Calculated properties

We ran OFR2 on Mn5Fe2Pt3 in P4/mmm (remark: doubtful: it includes the strain energy of another functional's geometry) and found that its enthalpy of formation is -0.2 eV/atom.
When Sc7P3 in P6_3mc is calculated with HSE06, the enthalpy of formation is -1.1 eV/atom.
We ran HSE06 on Ti2MoGe2Si4 in C222 (remark: doubtful: it includes the strain energy of another functional's geometry) and found that its enthalpy of formation is -0.5 eV/atom.
We ran PBEsol on InSbSTe2 in Imm2 and found that its enthalpy of formation is -0.1 eV/atom.
When WCo4Ga3 in P4/mmm is calculated with HSE06 (remark: doubtful: a missing or small moment may come from starting with too little spin, or none), the enthalpy of formation is 0.1 eV/atom.
When Ta2Zn2C in R-3m is calculated with BEEF-vdW, the enthalpy of formation is -0.2 eV/atom.
When TiW2TaC4 in C2/m is calculated with PBEsol, the enthalpy of formation is -0.4 eV/atom.
We ran PET-OMat-S (machine-learned potential) on Co4MgIn3 in P4/mmm and found that its enthalpy of formation is 0.1 eV/atom.
We ran HSE06 on Ti2PSn in P6_3/mmc (remark: doubtful: it includes the strain energy of another functional's geometry) and found that its enthalpy of formation is -0.9 eV/atom.
We ran PBEsol on cesium hexachlorotantalate (CsTaCl6) in C2/m and found that its enthalpy of formation is -1.6 eV/atom. In experiments on CsTaCl6 (phase not stated), the formation enthalpy is -1.8267 eV/atom (single crystal, 298 K).
We ran PET-OMat-S (machine-learned potential) on Ru4NiPt3Al8 in I4/mmm and found that its enthalpy of formation is -0.9 eV/atom.
When Co3AgCu4 in Pmm2 is calculated with HSE06 (remark: doubtful: it includes the strain energy of another functional's geometry), the enthalpy of formation is 0.1 eV/atom.